First-principles data

Formula  Theory  Result
PbSe(110) on an InP(110) substrate  r2SCAN+rVV10  work of separation 0.980 J/m²; shortest distance across 2.70 Å; interface dipole -0.565 eV
NbIr(101) on a LaTe(100) substrate, fit 2  r2SCAN+rVV10  work of separation 2.33 J/m²; shortest distance across 2.87 Å; contact potential 1.39 eV